interstitial hydrogen near the interface between amorphous HfO$_{2}$ and the underlying amorphous In$_{3}$GaZn$_{2}$O$_{8}$, within amorphous In$_{3}$GaZn$_{2}$O$_{8}$, 3.6 Å off interface 2, attached to 1 O in charge state q = +1, to 1 Ga and 1 In in charge state q = -1
functional: TASK
remark: one site in one model; shallow levels aren't counted
stable charge across the gap of amorphous In3GaZn2O8: 1 e

substitutional Y on an Al site near the amorphous Al$_{2}$O$_{3}$/amorphous In$_{3}$GaZn$_{2}$O$_{8}$ interface, 0.5 Å from interface 1 in a-In$_{3}$GaZn$_{2}$O$_{8}$, coordinated by 5 O
functional: HISS
remark: one site in one model; shallow levels aren't counted
stable charge across the gap of amorphous In3GaZn2O8: 0.00 e